First-principles data

the gas-phase ligand exchange Ir(acac)(CO)2 + SiH2Cl2 → IrCl(CO)2 + SiH2ClOC(CH3)(CHC(CH3)(O)), acac: acetylacetonate by PBE0-D3(BJ)//ωB97X-D3(BJ) (remark: not checked against measurements) => relative enthalpy ΔH of the singlet TS in step 1 of 2 at 298 K (separated reactants as zero) 81.0 kJ mol⁻¹
the gas-phase ligand exchange AlF3 + Zn(C2H5)2 → Al(C2H5)F2 + Zn(C2H5)F by ωB97M-V//ωB97X-D3(BJ) (remark: not checked against measurements; the saddle lies below the separated products; part of the path wasn't followed, so the barrier may be higher) => relative enthalpy ΔH of the singlet TS at 298 K (separated reactants as zero) -92.8 kJ mol⁻¹
the gas-phase silylation IrCl(CO)3 + SiH4 → Ir(SiH3)(CO)3 + HCl by PBE0-D3(BJ)//ωB97X-D3(BJ) (remark: not checked against measurements) => relative enthalpy ΔH of the singlet TS in step 2 of 2 at 298 K (separated reactants as zero) 50.6 kJ mol⁻¹
gas-phase ligand exchange Ni(CH2CHCH2)Cp + AlCl3 → NiCpCl + Al(CH2CHCH2)Cl2 by r2SCAN-D4//ωB97X-D3(BJ) (remark: not checked against measurements; spin-contaminated) => relative enthalpy ΔH of the singlet TS in step 1 of 2 at 298 K (separated reactants as zero) -28.2 kJ mol⁻¹
gas-phase reaction Hf(CH3O)3Cp + Si(NH2)4 → Hf(CH3O)3(NH2) + Si(NH2)3(cyclo[CHCHCHCHCH]), second reactant: a molecular model of an amino group; surface modeled: silicon nitride by r2SCAN-D4//ωB97X-D3(BJ) (remark: not checked against measurements; another of the model's groups binds in the highest saddle, which may lie too low) => relative enthalpy ΔH of the singlet TS in step 2 of 2 at 298 K (separated reactants as zero) 87.7 kJ mol⁻¹
gas-phase reaction TaBr5 + N2H4 → Ta(NH2NH)Br4 + HBr by r2SCAN-D4//ωB97X-D3(BJ) (remark: the same calculation in ωB97M-V missed its lab check on activation energies) => relative enthalpy ΔH of the singlet TS in step 2 of 2 at 298 K (separated reactants as zero) -58.7 kJ mol⁻¹
gas-phase ligand exchange Ru(EtCp)(dmpd) + AlH3 → RuH(EtCp) + AlH2(dmpd), dmpd: 2,4-dimethylpentadienyl by PBE0-D3(BJ)//ωB97X-D3(BJ) (remark: not checked against measurements; one step's saddle wasn't found in DFT) => relative enthalpy ΔH of the singlet TS in step 1 of 2 at 298 K (separated reactants as zero) 2.4 kJ mol⁻¹
metathesis reaction BCl3 + AlI3 → BCl2I + AlClI2 in the gas phase by r2SCAN-D4//ωB97X-D3(BJ) (remark: not checked against measurements) => relative enthalpy ΔH of the singlet TS in step 1 of 2 at 298 K (separated reactants as zero) -11.8 kJ mol⁻¹